{"formula": "monoclinic C10H8N6", "sg": "No. 4", "xc": "HSE06+D3", "shortest H–neighbor distance in the first coordination shell [Å]": 1.075, "largest H–ligand distance in the first coordination shell [Å]": 1.083}
{"formula": "Sn4H8N2S2", "sg": "C2/c", "xc": "r2SCAN+rVV10", "shortest H–neighbor distance in the first coordination shell [Å]": 1.706, "largest H–ligand distance in the first coordination shell [Å]": 1.719}
{"formula": "C6H10O6", "sg": "C2", "xc": "HSE06+D3", "shortest H–neighbor distance in the first coordination shell [Å]": 1.008, "largest H–ligand distance in the first coordination shell [Å]": 1.099}
{"formula": "monoclinic C6H3F3", "sg": "No. 15", "xc": "r2SCAN+D3(BJ)", "shortest H–neighbor distance in the first coordination shell [Å]": 1.079, "largest H–ligand distance in the first coordination shell [Å]": 1.081}